Interstitial Ta in Li5TaO5 (C2/m) was studied in r2SCAN with HSE06 band edges (remark: further charges may be stable), where its emission width at 300 K (hole capture at charge +3) equals 0.75 eV.